ωB97M-V/SMD//B3LYP-D4 run on MoO2(OH)-OMoO2OH (solvent: water), bond at the dash intact, prior to any attack finished: Mo-O Wiberg bond order (bond to the leaving group) = 0.76, IAO atomic charge at the Mo centre = 1.97 e, leaving-oxygen IAO charge = -0.80 e, HOMO energy = -11.493 eV, E(LUMO) (may correspond to a diffuse state) = -0.696 eV
ωB97M-V/SMD//B3LYP-D4 run on Int2 (MoO2(OH)-OMoO2OH + HCl, Mo–O cleavage, MoO3 cluster model, aq.), 3 further explicit waters, etchant at 1 mol/L, its parts already together, a path on which the metal first binds the new group; at this point: with the bond whole and a new group other than water on the metal finished: Mo-O Wiberg bond order (bond to the leaving group) = 0.45, IAO atomic charge at the Mo centre = 1.77 e, leaving-oxygen IAO charge = -0.80 e, Mo-Cl WBO (newly formed bond) = 0.68
ωB97M-V/SMD//B3LYP-D4 run on first intermediate species in the splitting of the Mo–O linkage of MoO2(OH)–OMoO2OH (a molecular cluster model of MoO3) by HCl attack in water, 3 further explicit waters, etchant at 1 mol/L, its parts already together, a path on which the metal first binds the new group; at this point: with the bond whole and a new group other than water on the metal finished: Mo-O Wiberg bond order (bond to the leaving group) = 0.62, IAO atomic charge at the Mo centre = 1.77 e, leaving-oxygen IAO charge = -0.78 e, Mo-Cl WBO (newly formed bond) = 0.61
ωB97M-V/SMD//B3LYP-D4 run on first TS on the Mo–O cleavage pathway for attack of HF together with H3O⁺ on the MoO3 model cluster MoO2(OH)-OMoO2OH in water, 3 further explicit waters, etchant at 1 mol/L, its parts already together, a path on which the metal first binds the new group; at this point: Mo-F forms and H transfer finished: Mo-O Wiberg bond order (bond to the leaving group) = 0.77, IAO atomic charge at the Mo centre = 1.96 e, leaving-oxygen IAO charge = -0.79 e
ωB97M-V/SMD//B3LYP-D4 run on first TS of Mo-O cleavage (MoO3 cluster model MoO2(OH)-OMoO2OH, etching species F⁻, aqueous), 3 further explicit waters, etchant at 1 mol/L, a path on which the metal first binds the new group; at this point: Mo-F forms and H transfer finished: Mo-O Wiberg bond order (bond to the leaving group) = 0.76, IAO atomic charge at the Mo centre = 1.93 e, leaving-oxygen IAO charge = -0.84 e, Wiberg bond order of the Mo–F bond being formed = 0.12
ωB97M-V/SMD//B3LYP-D4 run on first transition state in the aqueous cleavage of the Mo-O bond of MoO2(OH)-OMoO2OH (a cluster model of MoO3) by NH2OH (by its O), 3 further explicit waters, etchant at 1 mol/L, a path on which the metal first binds the new group; at this point: Mo-O forms and H transfer finished: Mo-O Wiberg bond order (bond to the leaving group) = 0.78, IAO atomic charge at the Mo centre = 1.91 e, leaving-oxygen IAO charge = -0.84 e, Wiberg bond order of the Mo–O bond being formed = 0.14
ωB97M-V/SMD//B3LYP-D4 run on second transition state in the aqueous cleavage of the Mo-O bond of MoO2(OH)-OMoO2OH (a cluster model of MoO3) by NH2OH (by its O), 3 further explicit waters, etchant at 1 mol/L, a path on which the metal first binds the new group; at this point: Mo-O breaks and H transfer finished: Mo-O Wiberg bond order (bond to the leaving group) = 0.04, IAO atomic charge at the Mo centre = 1.91 e, leaving-oxygen IAO charge = -0.78 e
ωB97M-V/SMD//B3LYP-D4 run on the second transition state in the aqueous cleavage of the Mo-O bond of MoO2(OH)-OMoO2OH (a cluster model of MoO3) by HF, 3 further explicit waters, etchant at 1 mol/L, a path on which the metal first binds the new group; at this point: Mo-O breaks finished: Mo-O Wiberg bond order (bond to the leaving group) = 0.05, IAO atomic charge at the Mo centre = 1.95 e, leaving-oxygen IAO charge = -0.69 e
ωB97M-V/SMD//B3LYP-D4 run on aqueous Mo–O cleavage intermediate of MoO2(OH)-OMoO2OH (cluster model for MoO3) with HF as the attacking reagent, 3 further explicit waters, etchant at 1 mol/L, a path on which the metal first binds the new group; at this point: with the bond whole and a new group other than water on the metal finished: Mo-O Wiberg bond order (bond to the leaving group) = 0.62, IAO atomic charge at the Mo centre = 1.92 e, leaving-oxygen IAO charge = -0.80 e, Mo-F WBO (newly formed bond) = 0.57